DFT results

compound, symmetry, system, theory, remark, result
X2-Sc2SiO5(10-1), -, slab: large, the study of adsorption in HSE06 (starting from r2SCAN's structures), -, adsorption energy E_ads of OH calculated with the HSE06 hybrid functional 2.00 eV
Sm2O3(20-1), C2/m, -, the study of adsorption in HSE06 (starting from r2SCAN's structures), -, adsorption energy E_ads of OH calculated with the HSE06 hybrid functional 1.63 eV
BiSb2O6(100), C2/c, slab: large, the study of adsorption in HSE06 (starting from r2SCAN's structures), -, adsorption energy E_ads of OH calculated with the HSE06 hybrid functional 1.85 eV
Mg2Zn, P-3, (0001) surface, the study of adsorption in HSE06 (starting from r2SCAN's structures), on one of two sides that nearly tie, adsorption energy E_ads of OH calculated with the HSE06 hybrid functional -1.37 eV; HSE06 adsorption energy difference E_ads(Cl) − E_ads(OH) -0.30 eV